{"formula": "PbCdF6", "sg": "R-3", "xc": "HSE06", "remark": "doubtful: it relaxed to a cell whose proportions differ from the given one's by over 8%", "enthalpy of formation [eV/atom]": -2.12}
{"formula": "Sn2GeSiO6", "sg": "R3", "xc": "HSE06", "remark": "doubtful: it includes the strain energy of another functional's geometry", "enthalpy of formation [eV/atom]": -1.86}
{"formula": "CdMnP", "sg": "P4/nmm", "xc": "SOGGA", "enthalpy of formation [eV/atom]": -0.24}
{"formula": "InGaTa4C2", "sg": "P-6m2", "xc": "SOGGA", "enthalpy of formation [eV/atom]": -0.53}